First-principles data

1. Mg3BeSeTe3 (No. 25): HSE06 density 3.918 g/cm^3, average distance from each atom to its closest neighbor 2.524 Å, a-axis length 4.288 Å, lattice parameter b 8.644 Å, lattice parameter c 6.217 Å, ⟨dNN⟩ (Mg site, 4-fold coordination) 2.716 Å
2. BaPt2Cd (No. 166): r²SCAN density 10.24 g/cm^3, average distance from each atom to its closest neighbor 2.821 Å, a-axis length 4.697 Å, lattice parameter c 16.30 Å, ⟨dNN⟩ (Pt site, 7-fold coordination) 2.815 Å
3. Ir2SbAsSe2 (No. 4): r²SCAN density 10.77 g/cm^3, average distance from each atom to its closest neighbor 2.507 Å, a-axis length 6.106 Å, lattice parameter b 6.105 Å, lattice parameter c 6.114 Å, lattice angle β of the conventional cell 91.25 degrees
4. CuGePO (No. 160): r²SCAN density 4.834 g/cm^3, average distance from each atom to its closest neighbor 1.962 Å, a-axis length 3.564 Å, lattice parameter c 17.16 Å, ⟨dNN⟩ (O site, 4-fold coordination) 2.085 Å
5. IrCoGeSi (Pmn21): r²SCAN density 10.79 g/cm^3, average distance from each atom to its closest neighbor 2.343 Å, a-axis length 3.166 Å, lattice parameter b 5.480 Å, lattice parameter c 6.245 Å, ⟨dNN⟩ (Co site, 10-fold coordination) 2.611 Å
6. BaCuZnGa2 (I-4m2): r²SCAN density 6.340 g/cm^3, average distance from each atom to its closest neighbor 2.743 Å, a-axis length 4.500 Å, lattice parameter c 10.49 Å, ⟨dNN⟩ (Cu site, 4-fold coordination) 2.565 Å
7. Rb2PtTe2 (No. 71): r²SCAN density 5.831 g/cm^3, average distance from each atom to its closest neighbor 3.056 Å, a-axis length 4.019 Å, lattice parameter b 8.176 Å, lattice parameter c 10.77 Å, ⟨dNN⟩ (Te site, 2-fold coordination) 2.661 Å
8. VW2S4 (No. 12): r²SCAN density 7.830 g/cm^3, average distance from each atom to its closest neighbor 2.427 Å, a-axis length 13.11 Å, lattice parameter b 3.253 Å, lattice parameter c 5.922 Å, lattice angle β of the conventional cell 113.3 degrees
9. ordered SrScIn0.75Ga0.25 (No. 107): r²SCAN density 4.149 g/cm^3, average distance from each atom to its closest neighbor 3.044 Å, a-axis length 7.066 Å, lattice parameter c 15.14 Å, mean In–neighbor distance (4 nearest neighbors) 2.964 Å, mean Ga–neighbor distance (4 nearest neighbors) 2.821 Å
10. ZrTiNbN3 (No. 149): r²SCAN density 6.854 g/cm^3, average distance from each atom to its closest neighbor 2.197 Å, a-axis length 5.239 Å, lattice parameter c 5.585 Å, ⟨dNN⟩ (Nb site, 6-fold coordination) 2.237 Å
11. InGa4P5 (Imm2): r²SCAN density 4.284 g/cm^3, average distance from each atom to its closest neighbor 2.376 Å, a-axis length 3.913 Å, lattice parameter b 19.61 Å, lattice parameter c 5.544 Å, mean P–neighbor distance (4 nearest neighbors) 2.401 Å
12. Ba2In (I4/mcm): PBEsol density 4.728 g/cm^3, average distance from each atom to its closest neighbor 3.611 Å, a-axis length 8.374 Å, lattice parameter c 7.803 Å, ⟨dNN⟩ (In site, 10-fold coordination) 3.669 Å
13. SrMgPO4F (C2/c): r²SCAN density 3.845 g/cm^3, average distance from each atom to its closest neighbor 1.734 Å, a-axis length 6.671 Å, lattice parameter b 8.993 Å, lattice parameter c 7.005 Å, lattice angle β of the conventional cell 111.8 degrees
14. ordered Al0.5In0.5Zr2C (No. 187): r²SCAN density 6.153 g/cm^3, average distance from each atom to its closest neighbor 2.502 Å, a-axis length 3.341 Å, lattice parameter c 14.82 Å, ⟨dNN⟩ (Al site, 12-fold coordination) 3.199 Å
15. Ba2MgTe2Cl2 (No. 139): r²SCAN density 4.076 g/cm^3, average distance from each atom to its closest neighbor 2.873 Å, a-axis length 5.692 Å, lattice parameter c 15.72 Å, ⟨dNN⟩ (Te site, 2-fold coordination) 2.846 Å
16. Lu2PtAg (P4/mmm): r²SCAN density 12.99 g/cm^3, average distance from each atom to its closest neighbor 2.978 Å, a-axis length 3.461 Å, lattice parameter c 6.971 Å, ⟨dNN⟩ (Lu site, 14-fold coordination) 3.204 Å